Computed values

MgZnSiAl2 (I4mm) by DFT-LDA => calculated E_gap 0.00 eV